DFT results

According to HSE06, a (100)-oriented tetragonal SrMgZnGa2 surface (I-4m2) (film 4.4 angstroms in thickness) (remark: doubtful) has a workfunction of 2.9 eV.
At the PBEsol level, a (110)-oriented tetragonal CoCu2Al2 surface (I4mm) (film 8.4 angstroms in thickness) shows a workfunction of 4.8 eV.
At the PBEsol level, a (10-11)-oriented rhombohedral Fe2CoNi2 surface (R-3m) (film 8.5 angstroms in thickness) (remark: doubtful: the cells may differ in a second way, such as a distortion that only some of them made, so their differences needn't come from the stated change) shows a workfunction of 4.7 eV.
According to r²SCAN, a (100)-oriented tetragonal BaMnIrAs2 surface (I-4m2) (film 3.9 angstroms in thickness) (remark: not the ground state) has a workfunction of 3.9 eV.
According to HSE06, a (100)-oriented monoclinic TiTa2W2Mo4 surface (C2/m) (film 19.2 angstroms in thickness) has a workfunction of 4.3 eV.
According to mBEEF, a (001)-oriented orthorhombic CaNiSi2 surface (Cmcm) (film 3.9 angstroms in thickness) has a workfunction of 3.8 eV.
At the optB86b-vdW level, a (100) film of Ti2WB2 (about 9 Å thick (on the ordered crystal's own axes), with Hf for the outermost Ti) shows a workfunction of 3.9 eV.
According to r²SCAN, a (100)-oriented orthorhombic Mg3PdCu surface (Cmcm) (film 6.7 angstroms in thickness) has a workfunction of 4.0 eV.
According to HISS, the (100) surface of Pd3Cu7 (C2/m) (12.9 Å film) has a workfunction of 4.4 eV.
At the r2SCAN+SOC level, a (010)-oriented monoclinic Ag2AlTe3 surface (Cc) (film 13.3 angstroms in thickness) shows a workfunction of 5.6 eV.
At the r²SCAN level, a (111)-oriented L12 Ni3Sn surface (Pm-3m) (film 4.2 angstroms in thickness) shows a workfunction of 4.7 eV.
According to PBEsol, a (100)-oriented φ-AgIn2 surface (I4/mcm) (film 10.2 angstroms in thickness) has a workfunction of 3.9 eV.
At the HSE06 level, a (110)-oriented monoclinic Pd2NiAu3Sn6 surface (C2/m) (film 12.1 angstroms in thickness) shows a workfunction of 4.4 eV.
At the LDA level, the (11-20) surface of Ru2Co2NiAl5 (R-3m) (8.2 Å film) shows a workfunction of 5.0 eV.
According to r²SCAN, a (100)-oriented film of HfO2 (about 7 Å thick, with selenium in place of the outermost oxygen) (remark: doubtful) has a workfunction of 4.0 eV.
According to LDA, a two-dimensional crystal of monoclinic HfTiS2Se2 (C2/m) (4-layer) (remark: doubtful) has a workfunction of 5.8 eV.
At the r²SCAN level, the (10-10) surface of Mg6RhBi2 (P-62m) (21.1 Å film) shows a workfunction of 3.7 eV.
According to HSE06, a (110)-oriented tetragonal ScHfCoZn surface (P4mm) (film 6.7 angstroms in thickness) has a workfunction of 3.9 eV.
According to r²SCAN, the (001) surface of LaCoO3 (Pnma) (10.8 Å film) has a workfunction of 5.2 eV.
According to rVV10, the (100) surface of UIr2Si2 (P4/nmm) (4.1 Å film) (remark: not the ground state) has a workfunction of 3.7 eV.
At the HSE06 level, a (010)-oriented orthorhombic SrPdNiGa5 surface (Imm2) (film 10.7 angstroms in thickness) shows a workfunction of 3.8 eV.
At the HSEsol level, the (311) surface of L12 Pt3Ag (Pm-3m) (4.8 Å film) shows a workfunction of 5.6 eV.
At the r²SCAN level, a (10-10)-oriented hexagonal Ti2NiAl3 surface (P63/mmc) (film 13.2 angstroms in thickness) (remark: doubtful) shows a workfunction of 4.0 eV.
According to TASK, a (010)-oriented orthorhombic Y2PtSi surface (Amm2) (film 7.9 angstroms in thickness) has a workfunction of 2.8 eV.
According to HSE06, a (11-20)-oriented trigonal TaCo2NiSi5 surface (P3m1) (film 7.6 angstroms in thickness) has a workfunction of 4.8 eV.
At the HSEsol level, a (110) film of MnNi2Al3 (about 8 Å thick, with In for the outermost Al) shows a workfunction of 4.4 eV.
At the HISS level, a (001)-oriented tetragonal TaPt8 surface (I4/mmm) (film 7.8 angstroms in thickness) shows a workfunction of 5.3 eV.
At the HSEsol level, a (100)-oriented tetragonal Fe2Co2Ni surface (I4mm) (film 4.9 angstroms in thickness) (remark: doubtful: the run may have ended in a false, metastable or unconverged electronic or spin state) shows a workfunction of 4.2 eV.
At the HSE06 level, a (100)-oriented tetragonal Ti3CN2 surface (P4/nmm) (film 9.0 angstroms in thickness) shows a workfunction of 3.2 eV.
At the r²SCAN level, a (110)-oriented monoclinic Mg4In3Ga2 surface (C2/m) (film 8.0 angstroms in thickness) (remark: doubtful: the cells may differ in a second way, such as a distortion that only some of them made, so their differences needn't come from the stated change) shows a workfunction of 4.0 eV.
According to r2SCAN+SOC, a (110)-oriented cubic MgYPt2 surface (Fm-3m) (film 9.4 angstroms in thickness) has a workfunction of 3.4 eV.
At the r²SCAN level, a (110)-oriented tetragonal Zr5RuFe4 surface (P4/mmm) (film 8.9 angstroms in thickness) (remark: doubtful) shows a workfunction of 4.2 eV.